1. Mg2SiGeSb4 [#82]: SG4 (remark: without LO-TO splitting) highest zone-center phonon 337 cm-1
2. GaCl2I [#12], at 6 GPa: r2SCAN+D3(BJ) (remark: without LO-TO splitting) highest zone-center phonon 434 cm-1
3. SnZnBa2 [#225]: HSE12+SOC (remark: without LO-TO splitting) highest zone-center phonon 95 cm-1
4. dihafnium silicide [#140], +2.4% biaxial strain in the (001) plane, other dimensions held: DFT-r2SCAN (remark: without LO-TO splitting) highest zone-center phonon 325 cm-1
5. ZnCsAs [#129]: DFT-PBEsol (remark: without LO-TO splitting) highest zone-center phonon 201 cm-1
6. AlFe4VSi2 [#166], -2.25% biaxial strain in the (10-10) plane: SevenNet-l3i5 (machine-learned potential) (remark: without LO-TO splitting) highest zone-center phonon 388 cm-1
7. Zn2CdTe3 [#9], -0.75% biaxial strain in the (001) plane: DFT-PBEsol (remark: without LO-TO splitting) highest zone-center phonon 187 cm-1
8. Hf2ZrSe2Te4 [P3m1], +0.8% uniaxial strain along [11-20]: r2SCAN+D3(BJ) (remark: without LO-TO splitting) highest zone-center phonon 238 cm-1
9. SnSi3O8 [#47]: PET-OMat-S (machine-learned potential) (remark: without LO-TO splitting) highest zone-center phonon 912 cm-1
10. alpha-platinum dioxide [#186], +1% biaxial strain in the (0001) plane: rev-vdW-DF2 (remark: without LO-TO splitting) highest zone-center phonon 566 cm-1 [experimental value: unstrained PtO2 (α, P-3m1): highest zone-centre phonon = 560 cm⁻¹ (Eg, highest of Raman-active modes only, Raman scattering)]
11. Sr2BaAl [P4mm]: DFT-PBEsol (remark: without LO-TO splitting) highest zone-center phonon 178 cm-1
12. AlIn4P3Sb2 [#44], at 4 GPa: SevenNet-0 (machine-learned potential) (remark: without LO-TO splitting) highest zone-center phonon 390 cm-1
13. TiRh7 [Fm-3m]: HSEsol (remark: without LO-TO splitting) highest zone-center phonon 274 cm-1
14. hexabromodisilane [#148]: r2SCAN+D3(BJ) (remark: without LO-TO splitting) highest zone-center phonon 554 cm-1
15. NbZr2C2N [#164]: DFT-PBEsol (remark: without LO-TO splitting) highest zone-center phonon 614 cm-1
16. CdZnSi2As4 [I-4]: DFT-HSE06 (remark: without LO-TO splitting) highest zone-center phonon 401 cm-1